harmonic transition-state theory on optB88-vdW//rev-vdW-DF2 predicts that the elementary step SiICH3* + * → CH3* + SiI* on Mo(110) (remark: the same calculation in rev-vdW-DF2 missed its lab check on barriers; only an estimate, as no saddle converged; a reactant or product has no intact minimum) has a log10 of the reverse reaction rate per site in s⁻¹ at unit coverages and 300 °C of 2.4.